Computed values

We ran ωB97X-D3(BJ) on the bimolecular gas-phase insertion step SiH2 + SiH(CH3)3 → CH3SiH2SiH(CH3)CH3 and found that its ΔS_rxn at 298 K and 1 bar is -136.2 J/(mol K) and its zero-point energy difference (products minus reactants) is 15.6 kJ mol⁻¹.
When the gas-phase protolysis MoH2Cp2 + HCl → MoH2CpCl + CpH is calculated with ωB97X-D3(BJ), the ΔS_rxn at 298 K and 1 bar is 58.0 J/(mol K) and the zero-point energy difference (products minus reactants) is 3.8 kJ mol⁻¹.